Computed values

[DFT (r2SCAN)] tetragonal Ba2CrS4 (barium chromium sulfide) (#139): bulk modulus B = 54 GPa
[r²SCAN+rVV10] monoclinic AcSiSe3 (#14): bulk modulus B = 44 GPa
[DFT (r2SCAN)] orthorhombic LaMgSi (lanthanum magnesium silicide) (#62): bulk modulus B = 59 GPa
[DFT (r2SCAN)] orthorhombic Hf3Si4SbTe (#63): bulk modulus B = 110 GPa
[DFT (r2SCAN)] tetragonal ordered IrGa0.5Al0.5 (#123): bulk modulus B = 244 GPa
[r²SCAN+U] LiGd7Cu15TaO32 (P1): bulk modulus B = 171 GPa
[DFT (r2SCAN)] orthorhombic ordered Zr0.25Ti0.75N (#65): bulk modulus B = 282 GPa
[DFT (r2SCAN)] rhombohedral Ra4Te3 (radium telluride) (#166): bulk modulus B = 20 GPa